First-principles data

Compound & Symmetry & System & Functional & Remark & Result \\
\hline
Hf3 Pt1 Se8 & C2/m, No. 12 & free-standing 2D crystal, 2 layers & r2SCAN+D3(BJ)-ATM & - & ionization potential 5.65 eV \\
Cd2 H2 O3 & P-3m1, No. 164 & free-standing 2D crystal, 2 layers & HISS & - & computed smallest direct gap 3.185 eV \\
Ba4 O3 & P-43m, No. 215 & Sr incorporated on the Ba sublattice (Sr_Ba), 1 in 16 & r2SCAN+D4 & - & substitution energy -0.07 eV \\
Ba2 Ca1 Sr6 & C2/m, No. 12 & (100) slab, 6.2 Å film & LDA & doubtful: it includes the strain energy of another functional's geometry & surface energy 0.61 J/m2 \\
Hf3 Ni2 Ti2 Zr1 & I4mm, No. 107 & - & r2SCAN & - & density of states within about 0.4 eV of the Fermi level 1.055 states/eV per atom; energy of mixing from Hf2TiNi and Zr2TiNi in the P4/mmm structure 0.069 meV/atom \\
Cd4 S1 Se2 Te1 & Amm2, No. 38 & N incorporated on the S sublattice (N_S), 1 in 4 & HSE06 & - & computed widest gap near the Fermi level 0.792 eV; computed gap between filled and empty levels 0.000 eV \\
SmScGe & I4/mmm & (100) surface, 4.3 Å film & PBEsol & - & work function 2.81 eV \\
ZnCdAs8 & P-1 & - & HSE06 & doubtful & computed band gap 0.30 eV \\
MoN & P63/mmc & - & MVS & - & density of states within about 0.4 eV of the Fermi level 0.423 states/eV per atom \\
ScNiP & Pnma & (001) surface, 3.5 Å film & PBEsol & - & surface energy 1.95 J/m2 \\
B4 Os1 Pu1 & Cmmm, No. 65 & (010) slab, 14.1 Å film & optPBE-vdW & not the ground state & magnetic moment 0.72 μB/atom \\
Ga2Ti2O7 & P21/c & neutral Ga-on-Ti antisite, 44-atom cell, from the pure elements & PBEsol & - & formation energy 5.73 eV \\